Compound & Space group & experiment & Method & Incompressibility [GPa] \\
\hline
SrCa3Rh & #221 & - & PBEsol & 29 \\
Mn & Fm-3m & Mn (cubic, I-43m): bulk modulus = 125 GPa (293 K, adiabatic) & PET-OMAD-S (machine-learned potential) & 277 \\
W3Al4 & #139 & - & PBEsol & 176 \\
LuInN2 & #141 & - & PBEsol & 179 \\
Zr2Ti3Ir & #166 & - & PBEsol & 147 \\
Mg2LaCuP3 & #194 & - & PET-MAD-S 1.6 (machine-learned potential) & 65 \\
Ag8SeF6 & #148 & - & SevenNet-0 (machine-learned potential) & 53 \\
La2ZnO2 & I4/mmm & - & r²SCAN & 56 \\